Computed values

formula  case  functional  remark  result
a free-standing (011) film of 8 cation layers cut from polar orthorhombic (Pca21) HfO2  polar axis c, with 1 × (O replaced by 2 Cl) on each face per 37 Å² cell  LDA on r2SCAN+rVV10 geometries  not checked against measurements; includes the effect of the field from its faces' net charge; it may have no barrier to the lower form; rough, as the bare film leaves this phase; only metastable  ΔE per O → 2 Cl exchange vs. the bare slab (HCl in, H2O out, negative if favorable) -1.616 eV
polar o-phase (Pca21) ZrO2 (101) film with 12 layers of metal ions and vacuum on both sides  polar axis ∥ c, H2O adsorbed on both sides (3 per side per 37 Å² cell), the positive side losing 1 H⁺ per cell to the negative side  one-shot HSE06 on r2SCAN+rVV10 orbitals and geometries  not checked against measurements; rough, as the bare film leaves this phase  ΔE per cell for H2O uptake by the bare film (ΔE < 0 is favorable) -8.104 eV